DFT results

According to HSE06, a Se dopant on an O site (Se_O) in KNaZnO2 (#15) (Se doping level: 12.5%) has a calculated widest gap near the Fermi level of 2.921 eV and a calculated gap between filled and empty levels of 2.921 eV. At the r2SCAN+SOC level, PdPt3S4 (#84) shows a calculated widest gap near the Fermi level of 0.370 eV and a calculated gap between filled and empty levels of 0.370 eV. According to HSE06, a Be dopant on a Pt site (Be_Pt) in MgAgAs-type TiPtGe (substitution level 1/8) has a calculated widest gap near the Fermi level of 0.639 eV, a calculated gap between filled and empty levels of 0.419 eV, a net spin moment of the cell of 2 μB and a largest spin moment on one atom of 0.305 μB. According to CAM-B3LYP, a Zr dopant on a Ti site (Zr_Ti) in Hf2TiGeO8 (#47) (substitution level 1/4) has a calculated widest gap near the Fermi level of 6.647 eV and a calculated gap between filled and empty levels of 6.647 eV.